Computed values

formula	space group	case	method	remark	result
tetragonal GeSi<sub>3</sub>	P-4m2, #115	As-for-Si substitution, at the 2g position of the ordered alloy, a site surrounded by 2 Si and 2 Ge atoms at 2.38 Å on average, under growth where the defect forms most readily, with As and Si chemical potentials of -0.24 and 0 eV relative to their elemental values	r2SCAN with HSE06 band edges	not checked against measurements	defect formation energy at the valence band maximum (q = +1) -0.09 eV; defect formation enthalpy with the Fermi energy at midgap 0.37 eV
gadolinium–scandium co-doped tetragonal Hf<sub>0.5</sub>Zr<sub>0.5</sub>O<sub>2</sub> (P42/nmc), on 3.12% and 3.12% of cation sites respectively, with 1.56% of O sites vacant as compensation	-	relaxed lattice parameters and positions (zero stress), one Hf<sub>15</sub>Zr<sub>15</sub>GdScO<sub>63</sub> SQS, no configurational averaging	DFT (r2SCAN)	the same calculation in r2SCAN+rVV10 missed its lab check; the tetragonal cell is distorted, and is tetragonal only on average; functionals disagree widely	mean static dielectric constant at fixed strain 36.2; smallest principal value of ε<sub>r</sub>^S (static) 19.8; intermediate principal static dielectric constant at constant strain 38.2; highest principal component of the static clamped-strain permittivity 50.7
interstitial Ru in amorphous Si<sub>2</sub>N<sub>2</sub>O	-	E<sub>F</sub> at midgap	PBEsol on r2SCAN geometries	not checked against measurements; a learned potential made the glass; no lower charge was tried; the guest binds to a flaw of the glass in some cells	energetically favored charge state -1 e
clean Ru(0001) vs. amorphous SiO<sub>2</sub> with 4.1 OH/nm²	-	initial uptake of (benzene)(1,3-cyclohexadiene)ruthenium after the inhibitor bis(dimethylamino)dimethylsilane (100 Pa; a layer with a one-molecule gap in each cell wherever it stays), P<sub>prec</sub> = 10 Pa	transition-state theory on rev-vdW-DF2//r2SCAN+rVV10 (no better than guessing on published processes)	this method missed its lab check on sticking probabilities; first steps on ideal surfaces, not a film's selectivity; one patch of a glass that a learned potential made; the slab has a lower form; this approach missed its lab check on selectivity; uptake on Ru(0001) may be too high; uptake on SiO2 is rough	log10 of the uptake selectivity for Ru(0001) over SiO<sub>2</sub> (ratio of rates) at 150 °C 20.6